Calculated properties

Within HSE06 hybrid DFT, Mg2Sc3SbO9 [P3c1] is found to have a computed smallest direct band-gap energy Eg,dir of 5.72 eV.
Within HSE06 hybrid DFT, PbAs2O6 [P-31m] is found to have a computed smallest direct band-gap energy Eg,dir of 4.24 eV.
Na2BiO3 [C2] was studied in r2SCAN meta-GGA, where its computed smallest direct band-gap energy Eg,dir equals 1.93 eV.
Within HSE06 hybrid DFT, RbSrSb [P4/nmm] is found to have a computed smallest direct band-gap energy Eg,dir of 1.85 eV.
Within r²SCAN+U, RbMn2Cl5 [P6/mmm] is found to have a computed smallest direct band-gap energy Eg,dir of 3.54 eV.
BaLaScO4 [Cmcm] was studied in HSE06 hybrid DFT, where its computed smallest direct band-gap energy Eg,dir equals 4.82 eV.
Cs2CoO3 [Cm] was studied in r²SCAN+U, where its computed smallest direct band-gap energy Eg,dir equals 0.61 eV.
Within HSE06 hybrid DFT, Tl4WO5 [Pc] is found to have a computed smallest direct band-gap energy Eg,dir of 2.78 eV.
Within HSE06 hybrid DFT, NaAgO2 [C2/m] is found to have a computed smallest direct band-gap energy Eg,dir of 2.68 eV.
indium selenide iodide [P6_3mc] was studied in r²SCAN+rVV10, where its computed smallest direct band-gap energy Eg,dir equals 0.56 eV.
NaMgI3 [C2/m] was studied in HSE06 hybrid DFT, where its computed smallest direct band-gap energy Eg,dir equals 4.30 eV.
Within HSE06 hybrid DFT, K4AgI3 [Pm-3m] is found to have a computed smallest direct band-gap energy Eg,dir of 3.08 eV.